DFT results

Calculations on the band of the Si-H stretch of SiH bonded to three Si (one mode per cell) at the reacting site after the step GeH3* → GeH* + H2(g) (at two bonded surface atoms (Si-GeH3 and Si-H)) on otherwise H-covered Si(110) (1.3 nm² cell) with rev-vdW-DF2 (remark: the product may have lower forms) yield a harmonic wavenumber of 2109 cm-1. Calculations on the band of the Si-O stretch of OH bonded to Si (mixed with the motion of the slab's own bonds; 3 modes per cell) on amorphous SiO₂ slab bearing 4.1 OH per square nanometer of surface (slab model with a cell area of 1.5 nm²) with PBEsol (remark: such values missed their lab check in r2SCAN+rVV10; one small patch, and a learned potential made the glass) yield a harmonic wavenumber (intensity-weighted mean) of 914 cm-1.